Crystal, Space group, Functional, Result
In4Sn, "C2/m, #12", r2SCAN, Im ε_inter at ħω = 3 eV 5.8; Im ε_inter at ħω = 5 eV 1.1
K6Fe2O5, "Cm, #8", r²SCAN+U, atomic volume 20.0 Å^3/atom
TiIrPdCu, F-43m, r2SCAN, number of electrons in occupied 3d states per Ti atom 2.7; normalized first moment of the occupied Ti 3d projected density of states about EF -2.93 eV; number of electrons in occupied 5d states per Ir atom 8.1; normalized first moment of the occupied Ir 5d projected density of states about EF -3.13 eV; number of electrons in occupied 4d states per Pd atom 9.2; normalized first moment of the occupied Pd 4d projected density of states about EF -3.96 eV
L21 LaAg2In, -, r2SCAN, reflectivity at 450 nm 35 %; reflectivity at 550 nm 57 %; reflectivity at 633 nm 67 %; reflectivity at 650 nm 68 %
Cs3NbF8, "P63mc, #186", r2SCAN, number of electrons in occupied 5p states per Cs atom 5.9; mean energy of the filled cesium 5p states measured from the valence band edge -5.52 eV; number of electrons in occupied 4d states per Nb atom 2.1; mean energy of the filled niobium 4d states measured from the valence band edge -4.98 eV; number of electrons in occupied 2p states per F atom 5.6; mean energy of the filled fluorine 2p states measured from the valence band edge -2.96 eV
LiAg4F7, "P1, #1", r2SCAN, principal EFG component Vzz at the Li site -0.111 ×10²¹ V/m²; EFG asymmetry parameter η at the Li site 0.82; Li quadrupolar coupling constant CQ (absolute value) 0.108 MHz; highest NQR transition frequency for Li 0.060 MHz
ScMg3Pd2, "Fd-3m, #227", r2SCAN, ΔEf -0.59 eV atom⁻¹
In2Sn2S5, "C2/m, #12", r²SCAN+rVV10, mh* (7° from a) 0.51 m₀; hole effective mass along b 0.88 m₀; effective hole mass along a direction tilted 7° from the normal to the a–b plane 3.4 m₀
Rb2LiRhF6, "R-3m, #166", r2SCAN, ΔEf -2.67 eV atom⁻¹
Y3Rh4Sn, "R-3m, #166", r2SCAN, reflectivity at 450 nm 38 %; reflectivity at 550 nm 40 %; reflectivity at 633 nm 43 %; reflectivity at 650 nm 45 %
TaNb5Te12, "C2/m, #12", r²SCAN+rVV10, saturation magnetization 0.001 T; spin polarization P at the Fermi energy 2 %
Li2Ti2(PO4)3, Pbcn, r²SCAN+U, Ti atomic magnetic moment μ(Ti) 0.38 μB
Pd3AuZn8, C2/m, r2SCAN, Re(ε) at 633 nm -6.6; imaginary relative permittivity (2nk) at 633 nm 9.3
Li4TaVO6, "C2, #5", r²SCAN+U, hole effective mass along b 18 m₀; effective hole mass 11° away from the [101] direction 21 m₀; effective hole mass 11° away from the [10−1] direction 37 m₀
Nb3Au2, "I4/mmm, #139", r2SCAN, unscreened Drude plasma frequency ħω_p 4.25 eV; smallest principal Drude plasma energy ħω_p 3.61 eV; position of the lowest plasmon resonance 11.97 eV; fraction of incident sunlight absorbed by an opaque specimen 42 %; visible light transmission (VLT) through a 10 nm film 15 %; hyperbolic window width 0.00 eV
SrPt2AlSi, P4/nmm, r2SCAN, hyperbolic window width 0.00 eV; ⟨ε2^inter⟩ (800–2500 nm) 40